Simulation summary

The reaction O-H* + Hf(NMe2)4 → O-Hf(NMe2)3* + HNMe2 (Hf(NMe2)4 = tetrakis(dimethylamido)hafnium) on amorphous HfO$_2$ with 6.7×10¹⁴ OH/cm² (1.19 nm² cell, gas at 10 Pa) was studied in transition-state theory on rev-vdW-DF2//r²SCAN+rVV10 (remark: this method missed its lab check on sticking probabilities; a lower path may exist; one patch of a glass that a learned potential made; with estimated vibrations), where its log10(k_−1/s⁻¹) for the reverse step at 250 °C equals 3.3 and its base-10 logarithm of the reactive sticking coefficient, 250 °C equals 0.0.
Within optB88-vdW//rev-vdW-DF2, the elementary step HCHO* → CH$_2$* + O* at the Al/Ni-terminated (110) surface of NiAl (remark: not checked against measurements) is found to have an energy of reaction with all species adsorbed separately of -0.46 eV.
A Zn atom (bonded to 4 O; to 5 O without the defect; 2.27 Å from the defect) at an O vacancy holding one H (charge +1; as H on metal; the missing O was bonded to 1 In and 3 Zn; nearest metals Zn at 1.8 Å, In at 2.1 Å, Zn at 2.3 Å, Zn at 2.5 Å and Zn at 3.6 Å) in amorphous In-Ga-Zn-O (In:Ga:Zn = 1:1:2) was studied in LAK on r²SCAN geometries (remark: such values missed their lab check; a learned potential made the glass), where its C_Q (e²qQ/h) of ⁶⁷Zn equals 23.7 MHz.
Within rev-vdW-DF2, adsorbed SiF$_4$ on Mo(111) (remark: this method missed its lab check) is found to have an adsorption energy ΔE$_{ads}$ (exothermic negative) of -0.32 eV and a formation energy referenced to gas-phase HF, SiH$_4$ and H$_2$ of -5.47 eV.
A surface Ga atom (bonded to 3 O, and to N of the adsorbate; 1.8 Å below the adsorbate-free surface's top heavy atom) beside reacted Ta(NMe2)5 (split into C8H24N4Ta (on Ga and O) and C2H6N (on Ga)) on clean amorphous InGaZnO$_4$ (coverage 0.86 per nm²) was studied in r²SCAN ΔSCF on r²SCAN+rVV10 geometries (remark: its lab check passed, but had no case like this; one small patch, and a learned potential made the glass; other products may be lower), where its Ga 2p3/2 core-level shift with respect to the substrate line equals -0.29 eV, its initial-state part of BE(Ga 2p3/2) − BE(substrate Ga 2p3/2) equals -0.30 eV and its Ga 2p3/2 final-state shift vs. the substrate line equals 0.01 eV.
Sc-doped t-HfO$_2$ (P42/nmc) with 6.25% cation substitution, 1.56% charge-compensating and 1.56% uncompensated O vacancies per O site (stress-free, one quasi-random Hf30Sc2O62 cell) was studied in DFT (LDA) (remark: not checked against measurements; the tetragonal cell is distorted, and is tetragonal only on average), where its ⟨ε$_∞$⟩ equals 5.37.
Within LAK, orthorhombic TiRuSi (space group Pnma, orthorhombic) (r2SCAN structure, axes b < a < c) is found to have a (ρ₀λ)_a, constant mean free path of 96.6 ×10⁻¹⁶ Ω m², a ρ₀λ product along b (constant mean free path approximation) of 64.9 ×10⁻¹⁶ Ω m², a ρλ along the c axis at constant λ of 59.5 ×10⁻¹⁶ Ω m² and a resistivity scaling figure of merit ρλ (constant-λ approximation, from orientation-averaged σ) of 70.5 ×10⁻¹⁶ Ω m².
The initial uptake of SnCl4 with no inhibitor on bare Si(100), with buckled dimers (p(2×2)) versus dried amorphous SiO2, with strained, exposed Si and 1.4 free OH per nm² (precursor at 10 Pa) was studied in transition-state theory on HSE06-D3(BJ)//r²SCAN+rVV10 (no better than guessing on published processes) (remark: r2SCAN+rVV10 missed its lab check on sticking probabilities; first steps on ideal surfaces, not a film's selectivity; one patch of a glass that a learned potential made; the slab has a lower form; this approach missed its lab check on selectivity; uptake on bare Si may be too high), where its log10 of the uptake rate on bare Si over that on dried SiO2 (250 °C) equals 2.1, its log10 of the uptake rate on bare Si over that on dried SiO2 (400 °C) equals 2.4 and its log10 of the uptake rate on bare Si over that on dried SiO2 (550 °C) equals 2.6.